Computed values

titanium trialuminide (TiAl₃) in I4/mmm, tin diffusion by exchange with a vacancy, on Al's site, paired with a vacancy of Al by PBEsol on r2SCAN geometries (remark: the same calculation in r2SCAN missed its lab check; an upper bound) => activation energy of diffusion at a fixed vacancy concentration 0.56 eV
nickel monosilicide (NiSi) in Pnma, ruthenium diffusion by exchange with a vacancy, on Ni's site, paired with a vacancy of Ni, axes b < a < c by r2SCAN (remark: this method missed its lab check) => activation energy of diffusion at a fixed vacancy concentration 2.87 eV
RuAl in Pm-3m, Au migration by the vacancy mechanism, on Ru's site, paired with a vacancy of Ru by RPBE on r2SCAN geometries (remark: the same calculation in r2SCAN missed its lab check; an upper bound) => activation energy of diffusion at a fixed vacancy concentration 2.08 eV
CuAl2 in I4/mcm, Ru migration by the vacancy mechanism, on Al's site, paired with a vacancy of Al by PBEsol on r2SCAN geometries (remark: the same calculation in r2SCAN missed its lab check; an upper bound) => activation energy of diffusion at a fixed vacancy concentration 0.92 eV
Ti₂AlN in P6₃/mmc, silicon diffusion by exchange with a vacancy, on Al's site, paired with a vacancy of Al by optB86b-vdW on r2SCAN geometries (remark: the same calculation in r2SCAN missed its lab check) => activation energy of diffusion at a fixed vacancy concentration 0.61 eV
tantalum carbide (TaC) in Fm3̄m, ruthenium diffusion by exchange with a vacancy, on Ta's site, paired with a vacancy of Ta by optB86b-vdW on r2SCAN geometries (remark: the same calculation in r2SCAN missed its lab check) => activation energy of diffusion at a fixed vacancy concentration 4.58 eV
TiAlN₂ in I4₁/amd, Vac_N-mediated Ru_N diffusion, an ordered alloy by r2SCAN (remark: this method missed its lab check; a lower path may be missing) => activation energy of diffusion at a fixed vacancy concentration 2.52 eV
niobium carbide (NbC) in Fm3̄m, cobalt diffusion by exchange with a vacancy, on Nb's site, paired with a vacancy of Nb by r2SCAN (remark: this method missed its lab check; a lower path may be missing) => activation energy of diffusion at a fixed vacancy concentration 3.82 eV
Ti₂CN in I4₁/amd, Vac_Ti-mediated W_Ti diffusion, an ordered alloy by RPBE on r2SCAN geometries (remark: the same calculation in r2SCAN missed its lab check) => activation energy of diffusion at a fixed vacancy concentration 4.14 eV
hafnium nitride (HfN) in Fm3̄m, titanium diffusion by exchange with a vacancy, on Hf's site, paired with a vacancy of Hf by RPBE on r2SCAN geometries (remark: the same calculation in r2SCAN missed its lab check) => activation energy of diffusion at a fixed vacancy concentration 3.82 eV
titanium disilicide (TiSi₂) in Fddd, silver diffusion by exchange with a vacancy, on Si's site, paired with a vacancy of Si, axes a < b < c by r2SCAN (remark: this method missed its lab check) => activation energy of diffusion at a fixed vacancy concentration 0.40 eV
tungsten carbide (WC) in P6̄m2, silver diffusion by exchange with a vacancy, on C's site, paired with a vacancy of C by RPBE on r2SCAN geometries (remark: the same calculation in r2SCAN missed its lab check; an upper bound) => activation energy of diffusion at a fixed vacancy concentration 2.71 eV
pentatitanium trisilicide (Ti₅Si₃) in P6₃/mcm, molybdenum diffusion by exchange with a vacancy, on Ti's site, paired with a vacancy of Ti by optB86b-vdW on r2SCAN geometries (remark: the same calculation in r2SCAN missed its lab check; a lower path may be missing) => activation energy of diffusion at a fixed vacancy concentration 2.99 eV
nickel monoaluminide (NiAl) in Pm3̄m, gallium diffusion by exchange with a vacancy, on Al's site, paired with a vacancy of Al by PBEsol on r2SCAN geometries (remark: the same calculation in r2SCAN missed its lab check; an upper bound) => activation energy of diffusion at a fixed vacancy concentration 1.90 eV
Ti2N in P42/mnm, Cu migration by the vacancy mechanism, on Ti's site, paired with a vacancy of Ti by RPBE on r2SCAN geometries (remark: the same calculation in r2SCAN missed its lab check) => activation energy of diffusion at a fixed vacancy concentration 1.79 eV
diniobium nitride (Nb₂N) in P3̄1m, cobalt diffusion by exchange with a vacancy, on Nb's site, paired with a vacancy of Nb by PBEsol on r2SCAN geometries (remark: the same calculation in r2SCAN missed its lab check; a lower path may be missing) => activation energy of diffusion at a fixed vacancy concentration 2.33 eV
WSi2 in I4/mmm, Na migration by the vacancy mechanism, on Si's site, paired with a vacancy of Si by r2SCAN (remark: this method missed its lab check; may not be converged with the cell's size) => activation energy of diffusion at a fixed vacancy concentration 1.15 eV
cobalt disilicide (CoSi₂) in Fm3̄m, silver diffusion by exchange with a vacancy, on Co's site, paired with a vacancy of Co by optB86b-vdW on r2SCAN geometries (remark: the same calculation in r2SCAN missed its lab check; an upper bound) => activation energy of diffusion at a fixed vacancy concentration 2.05 eV
zirconium diboride (ZrB₂) in P6/mmm, aluminum diffusion by exchange with a vacancy, on Zr's site, paired with a vacancy of Zr by PBEsol on r2SCAN geometries (remark: the same calculation in r2SCAN missed its lab check; may not be converged with the cell's size) => activation energy of diffusion at a fixed vacancy concentration 5.09 eV
Nb4N3 in I4/mmm, Ru migration by the vacancy mechanism, on Nb's site, paired with a vacancy of Nb by RPBE on r2SCAN geometries (remark: the same calculation in r2SCAN missed its lab check) => activation energy of diffusion at a fixed vacancy concentration 2.93 eV
MoN in Pnma, Ag migration by the vacancy mechanism, on Mo's site, paired with a vacancy of Mo, axes b < c < a by optB86b-vdW on r2SCAN geometries (remark: the same calculation in r2SCAN missed its lab check; the perfect host can distort, which makes this less sure; a structure wasn't relaxed in its final electronic state) => activation energy of diffusion at a fixed vacancy concentration 2.58 eV
MoC in P-6m2, Cu migration by the vacancy mechanism, on Mo's site, paired with a vacancy of Mo by r2SCAN (remark: this method missed its lab check) => activation energy of diffusion at a fixed vacancy concentration 2.13 eV
Ta4N3 in I4/mmm, Mo migration by the vacancy mechanism, an ordered alloy, on Ta's site, paired with a vacancy of Ta by optB86b-vdW on r2SCAN geometries (remark: the same calculation in r2SCAN missed its lab check) => activation energy of diffusion at a fixed vacancy concentration 4.51 eV
ditantalum nitride (Ta₂N) in P3̄1m, manganese diffusion by exchange with a vacancy, on Ta's site, paired with a vacancy of Ta by optB86b-vdW on r2SCAN geometries (remark: the same calculation in r2SCAN missed its lab check) => activation energy of diffusion at a fixed vacancy concentration 2.73 eV